Calculated properties

We ran r²SCAN on Fe replacing W at the coherent twin interface with (112) twin plane in W (Im-3m, #229) (remark: not checked against measurements) and found that its segregation energy at the site closest to the fault plane (negative = bound) is 0.096 eV and its minimum segregation energy among sites near the fault, negative if attractive is -0.304 eV.
When Mo_Zr at the (0001) I2 stacking fault in Zr (P6<sub>3</sub>/mmc, #194) is calculated with r²SCAN (remark: not checked against measurements; a lower structure may be missing), the segregation energy at the site closest to the fault plane (negative = bound) is -0.117 eV and the minimum segregation energy among sites near the fault, negative if attractive is -0.173 eV.
We ran BEEF-vdW on rescaled rev-vdW-DF2 geometries on the Rh_Co defect 3.0 Å beneath the Co/Si-terminated (100) surface of CoSi (remark: the same calculation in rev-vdW-DF2 missed its lab check on pure metals) and found that its segregation energy ΔE<sub>seg</sub> referenced to a like site 4.3 Å beneath the surface (negative values favour this site) is -0.07 eV.
When C replacing B at the coherent twin interface with (111) twin plane in BP (F-43m, #216) (rotation twin, q = +1) is calculated with r2SCAN (VASP) (remark: not checked against measurements; uncertain by about 0.005 eV from the potential step across the fault), the dopant segregation energy at the site closest to the fault plane, taken from the side of the polar fault with the lower dopant energy, negative values meaning segregation is favored is 0.043 eV and the dopant segregation energy at the most favorable site near the fault, taken from the side of the polar fault with the lower dopant energy, negative values meaning segregation is favored is 0.014 eV.